First-principles data

Calculations on Ca2Au5Zn12 (space group R-3m) with r²SCAN yield a free-carrier plasma frequency of 4.31 eV, a root mean square (RMS) electron velocity on the Fermi surface of 6.02 ×10⁵ m/s, a bulk resistivity × electron mean free path of 17.9 ×10⁻¹⁶ Ω m², a plasma frequency along the direction where it is lowest of 4.17 eV, a maximum plasma energy ħω_p of 4.58 eV and a ρ × λ (best axis) of 16.5 ×10⁻¹⁶ Ω m².